DFT results

amorphous InGaZnO4, Zn atom (bonded to 4 O; 3.49 Å from the defect) at interstitial H (charge -1; as H on metal; nearest metals Zn at 1.8 Å, Ga at 1.8 Å, In at 2.1 Å, In at 2.7 Å and Zn at 3.1 Å) by LAK on r2SCAN geometries (remark: such values missed their lab check; a learned potential made the glass; usually not the lowest form at this charge) → ⁶⁷Zn quadrupole coupling constant (C_Q) 21.6 MHz